We ran a mean-field microkinetic model on RPBE//rev-vdW-DF2 (worse than guessing on published processes) on thermal ALD of MoSi₂ on Mo/Si-terminated tetragonal MoSi₂(110) from MoI₄, then SiH₃Cl (doses: 10 Pa for 2 s then 100 Pa for 10 s, with 5 s purges) (remark: this model missed its lab check; growth from the precursor alone may be false; some by-products' volatility is assumed; unlimited, CVD-like growth from an endless supply of gas; the amount may depend on the film's assumed reach) and found that its net per-cycle Mo growth at 400 °C is 32 atoms/nm² and its net per-cycle Si growth at 400 °C is 64 atoms/nm².

When thermal Mo ALD on Mo(321) with [MoO₂(acac)2] as precursor and CH₃OH as co-reactant (doses: 10 Pa for 2 s then 100 Pa for 10 s, with 5 s purges, acac: acetylacetonate) is calculated with a mean-field microkinetic model on rev-vdW-DF2 (worse than guessing on published processes) (remark: this model missed its lab check; every site acts as a step edge in the model; the precursor already loosens a ligand as it lands; the model has no sink for the precursor's carbon, so any that stays limits growth; saturation is unsure, as dense layers rebuild the surface; no growth of Mo, with solid C favoured; that may be false, as this functional puts deposition too far uphill), the net per-cycle Mo growth at 100 °C is 0.00 atoms/nm², the net per-cycle Mo growth at 200 °C is 0.00 atoms/nm², the net per-cycle Mo growth at 300 °C is 0.00 atoms/nm² and the net per-cycle Mo growth at 400 °C is 0.00 atoms/nm².